## tetragonal (P42/nmc) Hf0.5Zr0.5O2:La with La at a cation-site fraction of 12.5% and compensating V_O at an O-site fraction of 3.12%, 0% biaxial strain relative to the polar phase's (111) plane, lowest-energy orientation for this phase, one Hf14Zr14La4O62 SQS cell
r²SCAN+rVV10 results
remark: the tetragonal cell is distorted, and is tetragonal only on average
crystallographic density: 7.981 g/cm^3
effective polar phonon frequency: 247 cm⁻¹

## ZnO (wurtzite), Li content 8.33% and Al content 8.33% of cation sites, relaxed lattice parameters and positions (zero stress), one Zn40Li4Al4O48 SQS, no configurational averaging
r²SCAN+rVV10 results
crystallographic density: 5.320 g/cm^3
effective polar phonon frequency (⊥ c): 404 cm⁻¹
effective polar phonon frequency along c: 371 cm⁻¹

## polar orthorhombic (Pca21) ZrO2 with Ga on 3.12% of the cation sites and Ta on 3.12% of the cation sites, relaxed lattice parameters and positions (zero stress), one Zr30GaTaO64 SQS, no configurational averaging
r²SCAN+rVV10 results
crystallographic density: 6.170 g/cm^3
effective polar phonon frequency: 302 cm⁻¹

## titanium-doped ZrO2 in the polar Pca2_1 phase, Ti on 6.25% of cation sites, relaxed lattice parameters and positions (zero stress), one Zr30Ti2O64 SQS, no configurational averaging
r²SCAN+rVV10 results
crystallographic density: 5.953 g/cm^3
effective polar phonon frequency: 294 cm⁻¹

## gadolinium and cerium co-doped monoclinic Hf0.5Zr0.5O2 (P21/c) on 6.25% and 3.12% of cation sites respectively, with 1.56% of O sites vacant for charge compensation, relaxed lattice parameters and positions (zero stress), one Zr15Hf14Gd2CeO63 SQS, no configurational averaging
r²SCAN+rVV10 results
crystallographic density: 7.798 g/cm^3
effective polar phonon frequency: 337 cm⁻¹

## Ni2Si (Pnma), randomly distributed Si_Ni substitutional defects, c = 12.0/100 per lattice site, or 18% relative to Ni sites only
GGA-PBEsol results
remark: many defects may have changed form on relaxing; a cell changed shape, which a film might not allow
volumetric mass density: 6.71 g/cm^3
volume change relative to the perfect crystal with the same number of lattice sites (uncertainty at least 0.5 percentage points): 4.8 %

## Sc-substituted polar orthorhombic Hf0.5Zr0.5O2 with Sc on 6.25% of cation sites, having compensating vacancies on 1.56% and uncompensated vacancies on 3.12% of its O sites, relaxed lattice parameters and positions (zero stress), one Hf15Zr15Sc2O61 SQS, no configurational averaging
r²SCAN+rVV10 results
crystallographic density: 7.946 g/cm^3
effective polar phonon frequency: 311 cm⁻¹

## TaN (Fm-3m), randomly placed H atoms on N sites, 2.9 per 100 lattice sites, or 6% of the N sites
GGA-PBEsol results
remark: the perfect host distorts too
volumetric mass density: 15.4 g/cm^3
volume change relative to the perfect crystal with the same number of lattice sites (uncertainty at least 0.5 percentage points): -0.4 %

## Sm-doped polar orthorhombic HfO2 (Pca2₁) with Sm on 6.25% of cation sites and charge-compensating vacancies on 1.56% of O sites, relaxed lattice parameters and positions (zero stress), one Hf30Sm2O63 SQS, no configurational averaging
r²SCAN+rVV10 results
crystallographic density: 10.286 g/cm^3
effective polar phonon frequency: 301 cm⁻¹

## P21/c monoclinic phase of ZrO2 with Y dopants on 6.25% of cation sites and Nb co-dopants on 6.25%, -2% biaxial strain relative to the polar phase's (001) plane, lowest-energy orientation for this phase, one Zr28Y2Nb2O64 SQS cell
r²SCAN+rVV10 results
crystallographic density: 5.996 g/cm^3
effective polar phonon frequency: 361 cm⁻¹

## B-doped wurtzite Al0.67Sc0.33N with B on 8.33% of cation sites, (0001) film, biaxial strain ε = -2%, one quasi-random cation arrangement in an Al28Sc16B4N48 cell
r²SCAN+rVV10 results
crystallographic density: 3.433 g/cm^3
effective polar phonon frequency (⊥ c): 615 cm⁻¹
effective polar phonon frequency along c: 465 cm⁻¹

## P21/c monoclinic phase of ZrO2 with Lu dopants on 12.5% of cation sites and Nb co-dopants on 12.5%, relaxed lattice parameters and positions (zero stress), one Zr24Lu4Nb4O64 SQS, no configurational averaging
r²SCAN+rVV10 results
crystallographic density: 6.367 g/cm^3
effective polar phonon frequency: 338 cm⁻¹

## GaN (wurtzite), Be content 25% and Hf content 25% of cation sites, relaxed lattice parameters and positions (zero stress), one Ga24Be12Hf12N48 SQS, no configurational averaging
r²SCAN+rVV10 results
crystallographic density: 7.085 g/cm^3
effective polar phonon frequency (⊥ c): 514 cm⁻¹
effective polar phonon frequency along c: 388 cm⁻¹

## tetragonal (P42/nmc) HfO2 with Gd on 6.25% of the cation sites and compensating vacancies on 1.56% of the O sites, stress-free, one quasi-random Hf30Gd2O63 cell
r²SCAN+rVV10 results
crystallographic density: 10.433 g/cm^3

## solid C6H16F4N2Si (SMILES C[N+]1(C)CC[N+](C)(C)[Si-2]1(F)(F)(F)F), crystal of discrete molecules, P21, 2 f.u. per primitive cell
rev-vdW-DF2 results
dens.: 1.552 g/cm^3
unit cell dimension along the unique axis: 10.634 Å
lowest zone-centre optical phonon wavenumber: 37 cm⁻¹

## O-deficient, Al-doped monoclinic Hf0.5Zr0.5O2 (P21/c), 6.25% of cation sites holding Al and 1.56% of O sites empty for charge neutrality, 0% biaxial strain relative to the polar phase's (001) plane, lowest-energy orientation for this phase, one Hf15Zr15Al2O63 SQS cell
r²SCAN+rVV10 results
crystallographic density: 7.755 g/cm^3
effective polar phonon frequency: 348 cm⁻¹